With r²SCAN+rVV10, we obtain for Ag1 Cl4 Na1 Pb1 (space group Imma, orthorhombic) an energy spacing of the two uppermost valence bands of 0.14 eV.

Calculations on Al2 Ba1 Ga2 (space group P4/nmm, tetragonal) with r2SCAN yield a volume-normalized absorption cross section of a small nanosphere in water (400–700 nm) of 9.9 μm²/μm³ and a volume-normalized absorption cross section of a small nanosphere in water (700–1350 nm) of 4.9 μm²/μm³.

With r2SCAN, we obtain for C3 Cr1 Y3 (space group Cmcm, orthorhombic) a mean atomic volume of 16.2 Å³/atom.

With r2SCAN, we obtain for Cu1 Ni1 Ti6 (space group I4/mmm, tetragonal) a largest on-site spin moment (sphere-integrated) of 0.44 μB.